First-principles data

crystal & case & theory & remark & result \\
\hline
baddeleyite-type HfO₂ & F incorporated on the O sublattice adjacent to interstitial F (F_{O}–Fᵢ), charge +1, spin 1/2, on the O site with 3 Hf at a mean 2.08 Å, about C1 symmetry, nucleus: Hf with 7 O at 2.04 to 2.24 Å, 4.24 Å from the atom with the most spin & HSE06 & a lower, rearranged state exists; the isotropic part lacks core polarization & Hf-177 isotropic HFCC 11.3 MHz; axial hyperfine constant b of hafnium-177 with A∥ = a + 2b 2.70 MHz \\
the gas-phase reaction Hf(MeCp)(OiPr)3 → Hf(MeCp)H(OiPr)2 + Me2CO & - & PBE0-D3(BJ) & not checked against measurements; the saddle lies below the separated products & enthalpy of activation at 298 K (one step) 195.6 kJ mol⁻¹; S_TS − S_reactants at 298 K and 1 bar, single step -19 J/(mol K) \\
aqueous [Cu(C2H3N3)2]⁺ & linear, singlet, ligand bound by 2 ring N, protonated at ring N ×2; ligand, in any protonation state: 1,2,4-triazole & ωB97M-V/SMD//B3LYP-D4 with no outer waters & - & IAO charge on Cu 0.70 e; mean intrinsic atomic orbital charge per 1,2,4-triazole ligand 0.15 e; net atomic charge of the most positive H from IAO population analysis 0.391 e \\
gas-phase ion-pair formation e⁻ + AlMe2(SH) → AlMe(SH)⁺ + CH3⁻ + e⁻ & - & ωB97M-V//ωB97X-D3(BJ) & not checked against measurements & 0 K thermochemical threshold energy 10.11 eV \\
gaseous Ru(iPr-fmd)2 & iPr-fmd: N,N'-diisopropylformamidinato & ωB97M(2)//PBE0-D3(BJ) & - & E(BS singlet) − E(triplet) 27.5 kJ mol⁻¹ \\
bare W(110) & reaction Mo(PhEt)2 → C16H19Mo* + H* (by C-H scission; Mo(PhEt)2 = bis(ethylbenzene)molybdenum) at a full inhibitor layer of butanethiol (bound by BuSH → C4H9* + S* + ½ H2; 2.7 per nm²), 1.48 nm² cell, gas at 10 Pa & transition-state theory on rev-vdW-DF2//r²SCAN+rVV10 & not checked against measurements; an unconfirmed saddle; the inhibitors move aside, over an unknown barrier; with estimated vibrations & Arrhenius parameter E_a for the rate constant from the adsorbed state at 250 °C 1.09 eV; log10 k_fwd (k_fwd in s⁻¹, adsorbed reactant) at 250 °C 1.2; log10 of the reverse rate constant in s⁻¹ at 250 °C 5.1 \\
La on Al's site in a stack of amorphous Al₂O₃ between W(110) electrodes with 6.2 more O per nm² & interface 1, 2.9 Å from the electrode's outer plane, site bound to 4 O, 8.8×10¹³ /cm² & r2SCAN & one site in one model & number of electrons donated to the metal gate by the defect, Bader partitioning 0.26; distance from the La atom to its nearest bonded neighbour, O 2.22 Å; net atomic charge of La from Bader analysis 2.11 e \\
ZrO₂ with tantalum on 12.5% of its cation sites and charge-compensating vacancies on 3.12% of its cation sites, in the polar orthorhombic Pca2_1 phase & cell and ions relaxed to zero stress, single Zr₂₇Ta₄O₆₄ SQS cell & r²SCAN+rVV10 & - & mean Ta charge state from Bader partitioning, positive for electron loss 3.04 e; mean Zr charge state from Bader partitioning, positive for electron loss 2.69 e; mean O charge state from Bader partitioning, positive for electron loss -1.32 e \\
amorphous Si3N4 & reaction Si-N + HF → Si-F + H-N of one molecule with one Si-N bond, at one 1.74 Å bond picked as typical, with the attacked Si bonded to 4 N, and the leaving N to 3 Si at angles of 93° and 145° to the bond, before the molecule comes & r²SCAN+rVV10 & a learned potential made the glass & QTAIM charge of the attacked Si center 3.04 e; net atomic charge of the leaving N from Bader analysis -2.31 e \\
boron–aluminum neutral-atom pair in isolation & pair energy minus the sum of the isolated-atom energies, lowest state found & scalar-relativistic r²SCAN & not checked against measurements & V(r = 1.3 Å) 6.773 eV; V(r = 1.4 Å) 3.396 eV; V(r = 1.5 Å) 1.062 eV; V(r = 1.6 Å) -0.485 eV; V(r = 1.8 Å) -2.020 eV \\
In-Ga-Zn oxide (amorphous, 1:2:1 metal atomic ratio) & O atom (of those within 4 Å) whose 1s level changes most at interstitial H (charge -1) & LAK ΔSCF on r²SCAN geometries & not checked against measurements; a learned potential made the glass; without the cell's charged background, about 0.2 eV higher per unit of positive charge; most sites include a lasting rearrangement of the glass; most sites probably have a lower form & mean O 1s core-level binding-energy shift over 15 sites (relative to the O mean in the defect-free film) -0.36 eV; O 1s chemical shift with respect to the average O 1s binding energy in the defect-free film, lowest of 15 sites -0.88 eV; highest O 1s core-level shift among 15 sites, relative to the mean O 1s binding energy of the defect-free film 0.28 eV \\
In-Ga-Zn oxide (amorphous, 2:1:1 metal atomic ratio) & O atom (bonded to 3 In; to 3 In and 1 Zn without the defect; 3.44 Å from the defect) at an O vacancy (charge +2; the missing O was bonded to 2 In and 1 Ga; nearest metals In at 2.2 Å, Ga at 2.9 Å, Zn at 3.2 Å, In at 3.4 Å and Ga at 3.8 Å) & r2SCAN & not checked against measurements; a learned potential made the glass; without the cell's charged background, about 0.2 eV higher per unit of positive charge; with the core hole its sign may differ & initial-state oxygen 1s core-electron binding energy minus its mean value in the film without defects -0.08 eV; change in the atom's initial-state O 1s binding energy on introducing the defect -0.34 eV \\
gas-phase dissociation Ni(CO)2(PMe3) → Ni(CO)(PMe3) + CO & - & r²SCAN-D4//ωB97X-D3(BJ) & not checked against measurements & bond dissociation energy at 0 K 1.92 eV \\
MgO(111) (hydroxylated, bridging OH: 13.1 nm⁻²) & surface O atom (bonded to H and 3 Mg, and to Hf of the adsorbate; 0.2 Å above the adsorbate-free surface's top heavy atom; one of 2 alike) beside the adsorbed product of the step O-H* + HfCl4 → O-HfCl3* + HCl, areal coverage of 1.09 per square nanometer & HSE06 ΔSCF on r²SCAN+rVV10 geometries & its lab check passed, but had no case like this; the product may have lower forms & E_B(O 1s) (adsorbate-free surface E_vac = 0, calibrated to one experimental line) 534.57 eV; O 1s core-level shift with respect to the substrate line 2.48 eV \\
amorphous InGaZnO4 & Zn atom (bonded to 4 O; 3.18 Å from the defect) at interstitial H (charge -1; as H on metal; nearest metals Zn at 1.7 Å, In at 1.8 Å, Zn at 2.8 Å, In at 2.8 Å and Ga at 2.9 Å) & r2SCAN & such values missed their lab check; a learned potential made the glass; usually not the lowest form at this charge & ⁶⁷Zn C_Q 12.5 MHz; EFG tensor asymmetry 0.38 \\
electron-attachment-induced fragmentation of vapor-phase IrF₄ into IrF₃⁻ and neutral F & - & ωB97M-V//ωB97X-D3(BJ) & not checked against measurements; a ground state's spin is unsure & 0 K thermochemical threshold energy 0.82 eV \\
amorphous SiO₂ with 4.1 Si-CH₃ groups/nm² & O atom (in a molecule with no bond to the surface; bonded to C) of intact adsorbed benzaldehyde, areal coverage of 0.69 per square nanometer & r²SCAN ΔSCF on r²SCAN+rVV10 geometries & its lab check passed, but had no case like this; one small patch, and a learned potential made the glass; at best metastable, as a reacted form is lower & E_B(O 1s) (adsorbate-free surface E_vac = 0, calibrated to one experimental line) 536.30 eV; O 1s core-level shift with respect to the substrate line -1.03 eV; initial-state O 1s chemical shift referenced to the substrate signal -0.41 eV; final-state (screening) contribution to the O 1s binding energy shift from the substrate line -0.62 eV \\
abstraction reaction Si(CH₃)₄ + OH → Si(CH₂)(CH₃)₃ + H₂O in the gas phase & - & ωB97M-V//ωB97X-D3(BJ) & this method missed its lab check on activation energies & enthalpy of activation at 298 K (doublet pathway, from separated reactants) 0.6 kJ mol⁻¹ \\
Ru in place of one Si atom in the top plane of the Ru/Si-terminated CsCl-type RuSi(110) surface & - & RPBE on rescaled rev-vdW-DF2 geometries & the same calculation in rev-vdW-DF2 missed its lab check on pure metals & formation energy of substitutional Ru on the Si site (referenced to the elemental solids) 2.30 eV; energy of segregation from the corresponding site 4.2 Å deep to this site (negative if favorable) -0.56 eV \\
amorphous Ga-Zn oxide (Ga:Zn = 1:1) & O atom (bonded to 4 Ga at 1.92 to 2.14 Å), defect-free, quenched sample 2 & LAK on r²SCAN geometries & such values missed their lab check; a learned potential made the glass & ¹⁷O quadrupolar coupling constant C_Q 3.28 MHz \\
cyclo[CH(SiH2)CHCHCHCH] adsorbed on Si-terminated C49-TiSi2(021) (axes a < c < b) & - & optB88-vdW//rev-vdW-DF2 & the same calculation in rev-vdW-DF2 missed its lab check & formation energy (gas-phase references: SiH₄, CH₄, H₂) 4.81 eV \\
vacant O site near the interface of the ZrO₂/SiO₂ stack on the (001) face of Si & 2.2 Å into the amorphous SiO2 from interface 1, the upper (001) face of Si against SiO2, at a site bonded to 2 Si, Fermi level at the VBM of Si, against O2 molecules & r2SCAN & one site in one model; not converged with the cell's size; not checked against measurements & formation energy (q = +2) 7.86 eV; formation energy (q = +1) 6.73 eV \\
Ti(OiPr)4 adsorbed on bare anatase TiO2(101) & coverage 0.52 per nm², reacted: split into TiC9H21O3 (on O and Ti) and C3H7O (on Ti), 1 Ti-O bond opened & ωB97M-V//r²SCAN+rVV10 & not checked against measurements; other products may be lower & adsorption energy with surface reaction, referenced to the gas-phase molecule (exothermic negative) -3.20 eV \\
Pb/1H-WS₂ monolayer with one upper-face S monovacancy (one Pb atom, no substrate) & adatom binding site reached from the lower side & r²SCAN+rVV10 & - & atoms-in-molecules (AIM) charge on Pb 0.68 e; Hirshfeld spin moment of Pb 0.73 μB; spin moment of the whole cell (N↑ − N↓) 0 μB; d_min(Pb–S) 2.75 Å \\